Calculated properties

formula	space group	case	functional	remark	result
a regular Si-N bond near the interface of Si2N2O on Si(001)	-	2.2 Å into the amorphous Si2N2O from interface 1, total charge 0, reaction: Si-N + HF → Si-F + H-N	HSE06	one path at one site in one model; the bonds that change differ from those named; may include a change elsewhere in the stack; not checked against measurements	initial-state energy relative to the isolated neutral site and gas-phase HF 1.03 eV; formation energy of the final state from the neutral site and gas-phase HF -0.83 eV
β-Si3N4(0001) with 6.0 NH2 and 6.0 NH per nm²	-	gain peak (mostly the bend of NH bonded to two Si) in the infrared difference spectrum (after less before, reacting groups only, field normal to the surface, 20 cm-1 line width) of the step N-H* + SiMe3Cl → N-SiMe3* + HCl, 1.5 nm² cell	r2SCAN+rVV10	not checked against measurements; the product may have lower forms	IR band strength gained per cell, quoted for a single line with the same peak height 75 km/mol
Ir(111) slab with a p(2×2) array of O adatoms in threefold fcc positions (¼ monolayer)	-	surface Ir atom (bonded to 9 Ir, and to Cl of the adsorbate; 1.2 Å below the adsorbate-free surface's top heavy atom; one of 2 alike) beside intact adsorbed TaCl5, at a coverage of 0.98/nm²	r2SCAN+rVV10	at best metastable, as a reacted form is lower; a bond of the surface opens	smallest bond length d(Ir–Ir) 2.68 Å; longest Ir-Ir bond distance 2.75 Å; Ir(surface)-Cl(adsorbate) bond distance 2.37 Å
Sr-site-substituted SrTiO3 in the perovskite structure (4 Ca per 8 f.u.)	-	stress-free Pmm2 phase, one quasi-random configuration, a ≤ b ≤ c in the pseudocubic frame	LDA	the same calculation in PBEsol on the r2SCAN+rVV10 structure missed its lab check	optical dielectric constant along the a axis 6.14; ε^∞_bb 6.11; c-axis electronic dielectric constant 5.67
low-density amorphous InGaZnO4 (5.53 g/cm³)	-	O atom (bonded to 3 In; 2.94 Å from the defect) at an O vacancy holding one H (charge -1; as H on metal; the missing O was bonded to 3 In and 1 Ga; nearest metals Zn at 1.4 Å, In at 1.8 Å, In at 2.3 Å, Ga at 3.0 Å and Ga at 3.5 Å)	HSE06 on r2SCAN geometries	such values missed their lab check; a learned potential made the glass; metals trap two of the electrons, and in HSE06 such forms are almost never as stable as charge +1; includes a lasting rearrangement of the glass	NQCC C_Q for ¹⁷O 5.35 MHz
an isolated pair of neutral Ni and I atoms	-	lowest electronic state found, spin-unrestricted	scalar-relativistic r2SCAN	spin-contaminated, so the true ground state's may differ	excess of α over β electrons at an interatomic distance of 0.35 Å 1
clean ruthenium (0001) surface	-	reaction [C2H3O2]* + Ru(tmm)(CO)3 → [C2H3O2]Ru(tmm)(CO)2* + CO (Ru(tmm)(CO)3 = tricarbonyl(trimethylenemethane)ruthenium) at a full inhibitor layer of acetic acid (bound by AcOH → C2H3O2* + ½ H2; 7.6 per nm²), 1.57 nm² supercell	r2SCAN+rVV10	not checked against measurements; an unconfirmed saddle	TS energy relative to separated reactants 1.99 eV; activation energy from the adsorbed state 2.38 eV
HfZrO4	P21	Ce on Zr's site, an ordered alloy	r2SCAN with HSE06 band edges	a further charge may be stable; not checked against measurements	highest stable charge state 0.00 e; q_min (lowest stable charge state) -1 e
clean Si0.75Ge0.25(001)-2×1	-	band of the Si-H stretch of SiH bonded to two Cl and Si (one mode per cell) at the reacting site after the step SiH2Cl2(g) → SiHCl2* + H* (at the two atoms of one dimer (bare Si and bare Si)), cell area 2.4 nm²	PBEsol	not checked against measurements; the product may have lower forms	infrared band strength per cell for out-of-plane polarisation 0.6 km/mol
decomposition of surface-bound MoOI3 to surface-bound MoOI2 and I on Mo(110) with 14.3 coadsorbed Si atoms per nm²	-	surface cell area 1.12 nm²	optB88-vdW//rev-vdW-DF2	this method puts whole depositions too far uphill; the surface itself rearranges	reaction energy relative to isolated adsorbed species, without coadsorbate interactions 0.13 eV
HfO2:Y,Sc (P21/c monoclinic), Y on 6.25% and Sc on 6.25% of cation sites, compensating vacancies on 3.12% of O sites	-	unstressed, disorder represented by a single Hf28Y2Sc2O62 quasirandom cell	r2SCAN+rVV10	-	Z*(Y), mean 3.92 e; Z*(Hf), mean 5.07 e; Z*(Sc), mean 3.84 e; Z*(O), mean -2.54 e
amorphous Al2O3 with 7.2 F per nm²	-	reaction F* + SiMe3(NMe2) → NMe2* + SiMe3F (SiMe3(NMe2) = (dimethylamino)trimethylsilane), 1.11 nm² cell	r2SCAN+rVV10	one patch of a glass that a learned potential made; other bonds change too; the slab has a lower form	product-state length of the newly formed N–Al bond 1.77 Å
an isolated pair of neutral Na and Sb atoms	-	lowest electronic state found, head-on collision, by centre-of-mass energy	scalar-relativistic MP2	not checked against measurements	classical turning point at 1000 eV 0.513 Å; classical turning point at 3000 eV 0.3435 Å
amorphous oxide of In and Zn in the atomic ratio 2:1	-	O atom (bonded to 3 In and 1 Zn; 3.20 Å from the defect) at an O vacancy holding one H (charge -1; as H on metal; the missing O was bonded to 3 In; nearest metals In at 1.5 Å, In at 2.1 Å, In at 2.4 Å, Zn at 2.4 Å and In at 3.6 Å)	LAK on r2SCAN geometries	such values missed their lab check; a learned potential made the glass; it may ionize in a larger cell; metals trap two of the electrons, and in HSE06 such forms are almost never as stable as charge +1; includes a lasting rearrangement of the glass	NQCC C_Q for ¹⁷O -3.25 MHz
gas-phase reaction MoF(OH)4 → Mo(OH)4 + F	-	-	ωB97M(2)//PBE0-D3(BJ)	-	bond dissociation enthalpy (BDE) at 298 K 455.1 kJ/mol
cubic TaN	Fm-3m	pure shear stress on the (001) plane in the [110] direction	RPBE	not checked against measurements; in r2SCAN the structure is unstable, or nearly so, even before it's strained; another distortion may set in much earlier; earlier instabilities weren't tested	engineering shear strain γm corresponding to the stress maximum 38.5 %